Simulation summary

Within HSE06, cubic AgCu₄Sn (F-43m) is found to have a calculated bandgap energy of 0.0 eV.